OZn, iridium incorporated on the zinc sublattice (IrZn), charge +1, spin 1, about Cs symmetry, nucleus: Zn with 4 O at 1.95 to 1.96 Å, 3.4 Å from the atom with the most spin, mean of 2 alike; HSE06 hybrid DFT (remark: the isotropic part lacks core polarization); ⁶⁷Zn principal hyperfine coupling constant (smallest in magnitude) 3.81 MHz; intermediate-magnitude principal value of the ⁶⁷Zn hyperfine tensor 4.56 MHz; largest-magnitude principal value of the ⁶⁷Zn hyperfine tensor 5.92 MHz
TeZn, boron incorporated on the tellurium sublattice (BTe); r2SCAN+rVV10 (remark: the spin is unsure); unpaired electron number in the q = +1 state 2; unpaired electron number in the q = 0 state 1; local magnetic moment on the B atom in charge state +1, within its PAW sphere 0.38 Bohr magnetons; local magnetic moment on the B atom in charge state 0, within its PAW sphere 0.22 Bohr magnetons
a shorted capacitor of polar (Pca21) Hf0.5Zr0.5O2 (111) between Rh(111) electrodes, 6 cation planes thick, ordered alloy, fcc Rh strained to fit the film, abrupt single-domain model, polarization counted from cubic fluorite, with 1/2 O removed and 1/2 N added for each outermost cation at its top interface, polarized away from the top interface, planes counted from the interface that the polarization points away from; r2SCAN+rVV10 (remark: not checked against measurements); average atoms-in-molecules (AIM) charge per cation in cation layer 1 2.56 e; average atoms-in-molecules (AIM) charge per cation in cation layer 2 2.67 e; average atoms-in-molecules (AIM) charge per cation in cation layer 3 2.67 e; average atoms-in-molecules (AIM) charge per cation in cation layer 4 2.67 e; average atoms-in-molecules (AIM) charge per cation in cation layer 5 2.67 e; average atoms-in-molecules (AIM) charge per cation in cation layer 6 2.54 e
the aqueous conversion of [Mg(C6H4O2)(OH)(H2O)2]⁻ (trigonal bipyramidal, singlet, ligand bound by 2 phenolic O) to [Mg(C6H4O2)(OH)(H2O)4]⁻ (octahedral, singlet, ligand bound by 1 phenolic O), balanced by liquid water; ligand, in any protonation state: catecholate; LC-ωPBE-D3(BJ)/SMD//B3LYP-D4 with no outer waters (remark: not checked against measurements); ΔG⦵ at 25 °C 35.5 kJ mol⁻¹